- wurtzite CdO, neutral copper interstitial, 36-atom simulation cell, O-rich chemical potentials: r2SCAN defect formation energy 1.17 eV
- In3Al2As4Sb (Cm, #8), neutral missing arsenic atom (site 2 of 4), vs. pure elements, 30 atoms/cell: PBE+D3(BJ) (remark: doubtful: it includes the strain energy of another functional's geometry) defect formation energy 1.93 eV
- ordered Ge1.5Si1.5N4 (R-3m, #166), neutral antisite silicon on the germanium sublattice (4-fold site), vs. pure elements, 28 atoms/cell: PBEsol (remark: doubtful: it includes the strain energy of another functional's geometry) defect formation energy -1.82 eV
- beta-MgCl2 (P-3m1, #164), neutral missing chlorine atom, (0001) biaxial strain ε = +1%, 27-atom cell, Mg-rich limit: MACE-MPA-0+D3(BJ) (machine-learned potential) defect formation energy 0.42 eV
- CaFCl (P63/mmc, #194), neutral missing fluorine atom, vs. pure elements, 24 atoms/cell: PBE defect formation energy 6.34 eV
- ordered Cd0.2Zn0.8S (Cm, #8), neutral antisite cadmium on the zinc sublattice (site 1 of 4), vs. pure elements, 30 atoms/cell: PBEsol defect formation energy 0.47 eV
- δ-MoN (P63mc, #186), neutral hydrogen interstitial, 32-atom simulation cell, N-rich chemical potentials: SevenNet-l3i5 (machine-learned potential) defect formation energy 1.76 eV
- 2H-SiC (P63mc, #186), neutral antisite silicon on the carbon sublattice, (0001) biaxial strain ε = -0.75%, 36-atom cell, C-rich limit: PBEsol defect formation energy 5.01 eV
- Hf2ZrCN2 (P3m1, #156), neutral missing hafnium atom (next to 3 C and 3 N), vs. pure elements, 24 atoms/cell: MACE-MPA-0 (machine-learned potential) defect formation energy 4.77 eV
- Cs2PdCl4 (P4/mmm, #123), neutral missing palladium atom, vs. pure elements, 28 atoms/cell: MACE-MPA-0 (machine-learned potential) defect formation energy 2.51 eV
- Al2AsSb (P3m1), neutral Sb vacancy, 36-atom cell, from the pure elements: PBE (remark: doubtful: it includes the strain energy of another functional's geometry) defect formation energy 2.36 eV
- In2GaAlN4 (P3m1, #156), neutral antisite gallium on the indium sublattice (site 2 of 2), vs. pure elements, 32 atoms/cell: PBEsol+D3 (remark: doubtful: it includes the strain energy of another functional's geometry) defect formation energy -1.17 eV
- ScPb2NbO6 (Amm2, #38), neutral niobium self-interstitial, vs. pure elements, 30 atoms/cell: PBE (remark: doubtful: it includes the strain energy of another functional's geometry) defect formation energy 4.39 eV
- W2Mo2S5Se3 (P3m1), neutral Mo vacancy (site 2 of 2), 36-atom cell, from the pure elements: LDA (remark: doubtful: it includes the strain energy of another functional's geometry) defect formation energy 5.98 eV
- ordered Hf0.8Ti0.2S2 (P-1, #2), neutral missing sulfur atom (site 2 of 5), vs. pure elements, 30 atoms/cell: optB88-vdW (remark: doubtful: it includes the strain energy of another functional's geometry) defect formation energy 3.91 eV
- In6AsSb5 (P3m1, #156), neutral antisite antimony on the indium sublattice (site 6 of 6), vs. pure elements, 36 atoms/cell: r2SCAN defect formation energy 1.73 eV
- PbSnSSe (R3m), neutral Se vacancy, 28-atom cell, from the pure elements: LDA (remark: doubtful: it includes the strain energy of another functional's geometry) defect formation energy 2.32 eV
- YHfFe4 (F-43m, #216), neutral missing iron atom, vs. pure elements, 24 atoms/cell: MACE-MPA-0 (machine-learned potential) defect formation energy 2.03 eV
- Na3Cl2Br (P-6m2), neutral Cl-on-Br antisite, 24-atom cell, from the pure elements: PBEsol defect formation energy -0.36 eV
- SnSi2Ge3 (I-4m2, #119), neutral missing silicon atom, vs. pure elements, 30 atoms/cell: PBE (remark: doubtful: it includes the strain energy of another functional's geometry) defect formation energy 1.75 eV
- Pd, neutral palladium self-interstitial, vs. pure elements, 27 atoms/cell: PBEsol defect formation energy 6.75 eV
- Sn3SSe5, neutral Se vacancy (site 2 of 5) in a sheet, 27-atom cell, from the pure elements: PET-OMat-S (machine-learned potential) defect formation energy 1.33 eV
- Ti6GaPb (P-6m2, #187), neutral antisite lead on the titanium sublattice (site 2 of 2), vs. pure elements, 24 atoms/cell: r2SCAN (remark: doubtful: it includes the strain energy of another functional's geometry) defect formation energy 1.17 eV
- α-quartz SiO2, neutral lithium interstitial, 27-atom simulation cell, Si-rich chemical potentials: PET-OMat-S (machine-learned potential) defect formation energy -0.36 eV
- Ba2Li2CS (P-6m2, #187), neutral missing carbon atom, vs. pure elements, 24 atoms/cell: r2SCAN defect formation energy 0.18 eV
- SiSn (F-43m), neutral Sn vacancy, 32-atom cell, Sn-rich: r2SCAN (remark: doubtful: it includes the strain energy of another functional's geometry) defect formation energy 4.09 eV
- ordered Hf0.2Zr0.8O2 (I4/m, #87), neutral antisite hafnium on the zirconium sublattice, vs. pure elements, 45 atoms/cell: MACE-MPA-0 (machine-learned potential) defect formation energy -0.60 eV
- MoCrS2Se2 (P3m1, #156), neutral missing selenium atom (next to 3 Cr), vs. pure elements, 24 atoms/cell: rev-vdW-DF2 (remark: doubtful) defect formation energy 1.93 eV
- BP, neutral antisite boron on the phosphorus sublattice in a sheet, 32-atom simulation cell, P-rich chemical potentials: PBE defect formation energy 2.54 eV
- Zr4Al2CO (P-3m1), neutral Al vacancy, 32-atom cell, from the pure elements: PBEsol defect formation energy 2.84 eV
- In2Ga5As7 (P1, #1), neutral missing arsenic atom (site 7 of 7), vs. pure elements, 28 atoms/cell: LDA (remark: doubtful: it includes the strain energy of another functional's geometry) defect formation energy 3.39 eV
- zinc-blende ZrC (F-43m, #216), neutral oxygen interstitial, 32-atom simulation cell, C-rich chemical potentials: r2SCAN defect formation energy -2.00 eV